Hf3TiO8 [P-1, #2] | r2SCAN meta-GGA | energy of formation -3.7 eV/atom
Sc3InO2 [Pmmn, #59] | r2SCAN meta-GGA | volume 18 Å³/atom
C14 ScRu2 | linear response in PBEsol | electron-phonon coupling λ 0.80
SmAg2Zn3 [P6/mmm, #191] | r2SCAN meta-GGA | density 8.52 g/cm³ | energy above competing phases 1 meV/atom | states at Fermi level 0.45 per eV per atom
In4GeSe4 [Pa-3], (100) surface | r2SCAN meta-GGA | surface energy 0.5 J/m2
CaGa2S4 [Cccm, #66] | HSE06 hybrid DFT | calculated band gap 3.8 eV; vs measured: CaGa2S4 (orthorhombic, Fddd): band gap = 4.2 eV
Y6Pt2C [C2/m, #12], temperature: 300 | Boltzmann equation in the hybrid HSE06 (remark: without scattering by electrons or spins, k-mesh untested; metallic, and in good metals electrons carry most of the heat; the lattice part leaves out scattering by electrons, so may be too high) | mean lattice thermal conductivity in HSE06 at 300 K 2.06 W/(m K) | lattice thermal conductivity in its worst direction at 300 K by the Boltzmann equation in HSE06 1.74 W/(m K) | ratio of the best direction's lattice thermal conductivity to the worst's at 300 K by the Boltzmann equation in HSE06 1.43
Fe8Co2Si [C2/m, #12] | r2SCAN meta-GGA | bulk modulus 184 GPa
α-ThSi2-type LaSi2 [I41/amd] | r2SCAN meta-GGA | resistivity at 300 K of a square wire 8 nm wide in r2SCAN, with any correction for spin-orbit coupling 36.7 μΩ cm | Drude lifetime of the electrons at 300 K in r2SCAN, with any correction for spin-orbit coupling 8.8 fs | phonon-limited resistivity at 77 K by Ziman's formula in r2SCAN, with any correction for spin-orbit coupling 2.88 μΩ cm | plasma energy in r2SCAN, with any correction for spin-orbit coupling 4.96 eV | rise of the phonon-limited resistivity with temperature at 300 K in r2SCAN, with any correction for spin-orbit coupling 0.384 % per K | ratio of the highest to the lowest resistivity by direction in r2SCAN, with any correction for spin-orbit coupling 1.08
Hf2GaSi [P21/m, #11] | r2SCAN meta-GGA | net moment 0.0 μB/atom
CaSc2O4 [Pnma, #62] | phonons at Γ and the response to a field (r2SCAN) | static permittivity, as AMSET was given it 20.1 | polar phonon's effective energy 77 meV
MgPdTe [F-43m, #216] | r2SCAN, intrinsic part, bands filled at 300 K | spin Hall conductivity in r2SCAN with the spin along its own flow 0 ħ/e S/cm | spin Hall conductivity in r2SCAN 90 ħ/e S/cm
scheelite-type BaWO4, gap: G0W0, wavelength: 633, height: 127 | MPB, on r2SCAN with the gap of G₀W₀@r2SCAN | least pitch of two waveguides at 633 nm 1493 nm
Sc6GeTe5 [C2/m] | r2SCAN+rVV10 | calculated band gap 0.0 eV
CaY2Te4 [P2/m] | HSE06 hybrid DFT | electronic permittivity 6.83 | lowest optical vibration at Γ 53 cm⁻¹ | highest vibration at Γ, with the longitudinal shift 216 cm⁻¹
VCoAs [Pnma] | r2SCAN meta-GGA | net moment 0.0 μB/atom